Computed values

HCO adsorbed on Ru(0001) precovered with 1.3 hfac per nm², 1.59 nm² cell, hfac: hexafluoroacetylacetonate / rev-vdW-DF2 / shortest C–Ru bond length between adsorbate and surface: 1.99 Å / shortest O–Ru bond length between adsorbate and surface: 2.13 Å / intra-adsorbate C–H bond length: 1.11 Å / intra-adsorbate C–O bond length: 1.27 Å
otherwise bare RuO2(110) slab with adsorbed GaMe3, not dissociated, surface concentration 0.85E14 cm-2 / r2SCAN+rVV10 (remark: the slab's magnetism is unchecked; the slab's magnetism is probably much exaggerated; at best metastable, as a reacted form is lower in r2SCAN+rVV10) / shortest bond from adsorbate C to surface Ru: 2.36 Å / shortest bond from adsorbate Ga to surface O: 2.01 Å / largest change in Ga-C bond length on adsorption: 0.137 Å / largest change in C-H bond length on adsorption: 0.010 Å
CCHCHCHC adsorbed on Al/Ru-terminated RuAl(110) / rev-vdW-DF2 / shortest C–Ru bond length between adsorbate and surface: 1.99 Å / shortest C–Al bond length between adsorbate and surface: 2.23 Å / longest C-C bond length in the adsorbate: 1.41 Å / longest carbon-hydrogen bond length in the adsorbate: 1.10 Å